perovskite KCoF₃ [Pm3̄m] by r²SCAN+D4 (remark: the highest polar mode's) -> TO phonon frequency at Γ 445 cm-1
rock-salt YbTe by revPBE+D3 -> TO phonon frequency at Γ 131 cm-1; vs experiment: zone-centre TO phonon = 98 cm⁻¹ (IR)
rock-salt NaF by vdW-DF2 -> TO phonon frequency at Γ 246 cm-1; vs experiment: zone-centre TO phonon = 248 cm⁻¹ (single crystal)
1T-PtS₂ [P3̄m1] by HSE06 (remark: it relaxed far from the starting structure; the highest polar mode's) -> TO phonon frequency at Γ 347 cm-1
B1 NaBr by HSEsol -> TO phonon frequency at Γ 137 cm-1; vs experiment: zone-centre TO phonon = 133 cm⁻¹ (rock-salt)
rock-salt LiCl by r²SCAN+rVV10 -> TO phonon frequency at Γ 208 cm-1; vs experiment: zone-centre TO phonon = 191.1 cm⁻¹
α-CsCl [Pm3̄m] by SCAN -> TO phonon frequency at Γ 98.3 cm-1; vs experiment: zone-centre TO phonon = 99 cm⁻¹ (infrared reflectivity oscillator fit)
fluorite CdF₂ [Fm3̄m] by BEEF-vdW -> TO phonon frequency at Γ 188 cm-1; vs experiment: zone-centre TO phonon = 204 cm⁻¹ (fluorite, F1u mode, infrared)
beta-MnS by HSE06+D3 -> TO phonon frequency at Γ 301 cm-1
inverse spinel NiFe2O4 [Imma] by HSE06 (remark: the highest polar mode's) -> TO phonon frequency at Γ 689 cm-1
wolframite NiWO₄ by PBE0 (remark: the highest polar mode's) -> TO phonon frequency at Γ 884 cm-1
delafossite CuFeO₂ [R3̄m] by r²SCAN (remark: the highest polar mode's) -> TO phonon frequency at Γ 616 cm-1
Cu3N [Pm-3m] by vdW-DF-cx (remark: the highest polar mode's) -> TO phonon frequency at Γ 665 cm-1
spinel ZnFe2O4 [Fd-3m] by HSE06+D3 (remark: the highest polar mode's) -> TO phonon frequency at Γ 544 cm-1
zinc-blende CdTe [F-43m] by PBE0 -> TO phonon frequency at Γ 136 cm-1; vs experiment: zone-centre TO phonon = 138 cm⁻¹
rock-salt EuS [Fm3̄m] by optB86b-vdW -> TO phonon frequency at Γ 214 cm-1; vs experiment: zone-centre TO phonon = 178 cm⁻¹ (300 K)
ceria (CeO2) [Fm-3m] by vdW-DF3-opt2 -> TO phonon frequency at Γ 276 cm-1; vs experiment: zone-centre TO phonon = 283 cm⁻¹ (fluorite, ceramic, F1u mode, IR reflectivity fit)
ZB InAs by LDA -> TO phonon frequency at Γ 215 cm-1; vs experiment: zone-centre TO phonon = 220 cm⁻¹ (298 K, X-ray thermal diffuse scattering)
trigonal RbFeMo₂O₈ [P3̄m1] by r²SCAN+rVV10 (remark: the highest polar mode's) -> TO phonon frequency at Γ 968 cm-1
magnetite (Fe₃O₄) [Fd3̄m] by r²SCAN+U (remark: the highest polar mode's) -> TO phonon frequency at Γ 666 cm-1
pyrochlore Y2Ti2O7 [Fd-3m] by HSE06 (remark: the highest polar mode's) -> TO phonon frequency at Γ 555 cm-1
tetragonal NdVO₄ by r²SCAN (remark: the highest polar mode's) -> TO phonon frequency at Γ 812 cm-1
tetragonal BiOBr [P4/nmm] by r²SCANh (remark: the highest polar mode's) -> TO phonon frequency at Γ 487 cm-1
cubic Mg₂Si [Fm3̄m] by revPBE+D3 -> TO phonon frequency at Γ 308 cm-1; vs experiment: zone-centre TO phonon = 278 cm⁻¹ (infrared absorption maximum)
rock-salt KCl [Fm3̄m] by PBE -> TO phonon frequency at Γ 126 cm-1; vs experiment: zone-centre TO phonon = 142 cm⁻¹ (infrared reflectivity oscillator fit)
B1 SrSe by revTPSS -> TO phonon frequency at Γ 135 cm-1; vs experiment: zone-centre TO phonon = 141 cm⁻¹
scheelite-type SrMoO₄ by r²SCAN+D4 (remark: the highest polar mode's) -> TO phonon frequency at Γ 813 cm-1
cubic BP by optB86b-vdW -> TO phonon frequency at Γ 801 cm-1; vs experiment: zone-centre TO phonon = 98.8 meV
kyawthuite (BiSbO₄) by PBEsol (remark: the highest polar mode's) -> TO phonon frequency at Γ 671 cm-1
tetragonal BaMoO₄ by LDA (remark: the highest polar mode's) -> TO phonon frequency at Γ 820 cm-1
cubic CoO [Fm3̄m] by revPBE (remark: the mean of the levels into which its lower symmetry splits it) -> TO phonon frequency at Γ 327 cm-1; vs experiment: zone-centre TO phonon = 349 cm⁻¹ (infrared)
rock-salt BaSe by PBE -> TO phonon frequency at Γ 99.2 cm-1; vs experiment: zone-centre TO phonon = 100 cm⁻¹